Computed values

| Crystal | Space group | Method | Lowest optical phonon frequency at Γ (imaginary shown as negative) [cm-1] |
|---|---|---|---|
| monoclinic CdSr$_{2}$GeN | P2$_{1}$/m | GGA-PBEsol | 36.02 |
| trigonal In$_{2}$AgAuNi | P3m1 | PET-OMat-S (machine-learned potential) | 55.64 |
| CsRbAgAs | P21/m | MACE-MPA-0 (machine-learned potential) | 43.78 |
| rhombohedral Ag$_{4}$CaP$_{2}$ | R$\bar{3}$m | PET-MAD-S 1.6 (machine-learned potential) | 54.46 |